At the r²SCAN molecular dynamics level, the recoil ejection of SiF from the surface of initially bare β-Si3N4(10-10), then modified (added HF: 0.8 per nm²) (15.37 eV center-of-mass recoil of SiF along the outward normal, with its Si atom 1.58 Å below the highest atom and 3 Si-N bonds to the substrate, cell area 1.32 nm², T = 0 K, one trajectory) shows a normal kinetic energy of SiF at 6.87 fs of 12.83 eV, a normal kinetic energy of SiF at 14.23 fs of 8.11 eV, a normal kinetic energy of SiF at 24.31 fs of 4.52 eV, a normal kinetic energy of SiF at 37.81 fs of 3.03 eV, a normal kinetic energy of SiF at 52.81 fs of 2.00 eV and a normal kinetic energy of SiF at 72.31 fs of 1.29 eV. At the r²SCAN molecular dynamics level, the recoil ejection of SiF from the surface of Si0.5Ge0.5(100)-(2×1), with one H on each dimer atom, then modified (H replaced by F: 1.6 per nm²) (kick along the outward normal to the group SiF as a whole, which has 1 Si-Si and 2 Si-Ge bonds to the surface and whose Si lies 1.55 Å below the highest atom, 1.22 nm² cell at 0 K, one trajectory after a recoil of 7.872 eV) shows a normal kinetic energy of SiF at 107.8 fs of 0.89 eV, a normal kinetic energy of SiF at 136.3 fs of 0.62 eV and a normal kinetic energy of SiF at 170.8 fs of 0.44 eV.